Calculated properties

With transition-state theory on RPBE//r2SCAN+rVV10, we obtain for the reaction GeH2* → GeH* + H* (decomposition of an adsorbed fragment; the group's H moves to a surface Si atom that is bonded to its site) bridging neighbouring atoms of two dimers in one row (Si and Si) on Si(001) 2×1 surface without co-adsorbates (in-plane supercell area 2.36 nm²) (remark: r2SCAN+rVV10 missed its lab check on barriers; a state with two lone dangling bonds may have a lower, spin-polarized form) a log10 of k in 1/s for the activated step at a temperature of 400 °C of 9.2, a log10 of k in 1/s for the activated step at a temperature of 600 °C of 10.1, a log10 of k in 1/s for the activated step at a temperature of 800 °C of 10.7 and a log10 of k in 1/s for the activated step at a temperature of 1000 °C of 11.1.